First-principles data

| formula | symmetry | case | theory | remark | result |
|---|---|---|---|---|---|
| orthorhombic V2O5 (vanadia) | #40 | - | r²SCAN | - | shear modulus 32 GPa; Young's modulus 78 GPa |
| triclinic BeIn2SiS4 | #2 | - | r²SCAN | - | formation energy -0.7 eV per atom |
| monoclinic RhAs2 (rhodium diarsenide) | #14 | - | r²SCAN | - | volume 17 Å³ per atom |
| PbNiO3 | R3c | - | harmonic phonons (r2SCAN+U, with PBEsol+U's Born charges) | - | lowest optical phonon at Γ (negative if imaginary) by r2SCAN+U 122 cm⁻¹; highest phonon at Γ without the LO shift by r2SCAN+U 567 cm⁻¹; lowest phonon among the waves that double the cell (negative if imaginary) by r2SCAN+U 74 cm⁻¹; most imaginary phonon (negative, or 0 if there is none) by r2SCAN+U 0 cm⁻¹; top of the phonon spectrum by r2SCAN+U 577 cm⁻¹; mean phonon frequency by r2SCAN+U 318 cm⁻¹ |
| Mg4As2O | I4/mmm | - | HSE | - | computed band gap 1.8 eV |
| monoclinic KLiSi10O21 | #13 | element: Si | an NMR calculation (GIPAW in r2SCAN-L, calibrated on measured shifts) | - | mean shift of ²⁹Si -110 ppm |
| Ba3Cu4 | R-3m | - | rev-vdW-DF2 | - | barrier to sliding 0.98 meV/Å²; barrier to sliding, at the harder gap if there are two 0.98 meV/Å² |
| Pt3Pb2 | Pnma | - | r²SCAN | - | magnetic moment 0.0 μB per atom |
| Ba2HgTeO6 | C2/m | - | r²SCAN | - | volume 15 Å³ per atom |
| cubic Mg13In4Al12 | #217 | - | r²SCAN | - | formation energy 0.0 eV per atom |
| TaWMnSi6 | I4mm | - | r²SCAN | - | volume 13 Å³ per atom |
| rhombohedral TlAc3O6 | #148 | - | r²SCAN | - | volume 19 Å³ per atom |
| (0001)-oriented trigonal Sc2Al2Si11C11O6 surface | #156 | - | band alignment in G0W0 (on r2SCAN's bands) | - | ionisation energy by G0W0 8.55 eV; electron affinity by G0W0 at the most stable face 5.61 eV |
| orthorhombic TaSiAs | #62 | H_i | r²SCAN | in a cell of 24 atoms | binding energy of one added H atom -1.49 eV; volume that one added H atom takes up 3.8 Å³ |
| hexagonal Li2CoN | #191 | - | r²SCAN | - | formation energy -0.3 eV per atom |
| trigonal Sr8Ni11Rh | #164 | - | r2SCAN+rVV10 | - | formation energy 0.0 eV per atom |